Calculated properties

Cu2AgSe2 in #164 | r2SCAN+rVV10 | interband ε2 (3 eV): 8.6 | interband ε2 (5 eV): 8.5
Nb2TiB4 in #71 | r2SCAN | interband ε2 (0.5 eV): 51 | interband ε2 (0.75 eV): 44 | interband ε2 (1 eV): 39 | interband ε2 (1.25 eV): 30 | interband ε2 (1.5 eV): 26 | interband ε2 (2 eV): 22